Computed values

RPBE gives interstitial B at the Σ5 (310)[001] symmetric tilt grain boundary in θ-CuAl2 (1.1 solute atoms per nm²) (remark: not checked against measurements; may include another fault beside the boundary) a most-stable-site segregation energy, bulk CuAl2 same-site reference, negative when bound of -0.26 eV.